| Compound | Case | Method | Remark | Result |
|---|---|---|---|---|
| amorphous InGaZnO4 generated with a cooling rate of 270 K/ps | Ga atom (neighbours O at 1.86, 1.86, 1.87, 2.16 and 2.18 Å; nearest metal In at 3.02 Å), pristine structure from quench run 5 | r2SCAN | not checked against measurements; a learned potential made the glass | initial-state chemical shift of the Ga 1s binding energy from its mean in the defect-free film 0.31 eV |
| Ga2O3 in the amorphous state | Ga atom (bonded to 4 O and 1 H; to 5 O without the defect; 1.97 Å from the defect) at an O vacancy holding two H (charge 0; as two H on metals; the missing O was bonded to 4 Ga; nearest metals Ga at 1.8 Å, Ga at 2.1 Å, Ga at 2.2 Å, Ga at 2.3 Å and Ga at 3.2 Å) | r2SCAN | not checked against measurements; a learned potential made the glass; with the core hole its sign may differ | initial-state chemical shift of the Ga 1s binding energy from its mean in the defect-free film 0.28 eV; Ga 1s BE shift (initial state only, same atom, defective minus pristine) 0.35 eV |